Computed values

When B2PSb in Pmc21 is calculated with DFT-PBEsol, the computed band gap Eg is 0.21 eV.

When monoclinic In3AlP3As in Pm, #6 (constrained to the In3AlP3Sb lattice) is calculated with DFT-PBEsol, the computed band gap Eg is 0.37 eV.

We ran TM on tetragonal VNi in P4/mmm, #123 and found that its computed band gap Eg is 0.00 eV.

We ran DFT (LDA) on orthorhombic Ba2GaSe in Cmcm, #63 and found that its computed band gap Eg is 0.00 eV.